Task: estimate the r2SCAN+rVV10 result for a surface Ir atom (bonded to 9 Ir, and to 2 C of the adsorbate; level with the adsorbate-free surface's top heavy atom; one of 3 alike) beside reacted Ru(EtCp)2 (split into C14H17Ru (on Ir) and H (on Ir)) on bare Ir(111) (coverage 0.98 per nm²) (remark: other products may be lower).
Answer: d_min(Ir–Ir) 2.65 Å, Ir-Ir bond length (max) 2.91 Å, shortest Ir(surface)–C(adsorbate) bond length 2.12 Å and longest Ir–C(ads) bond length 2.34 Å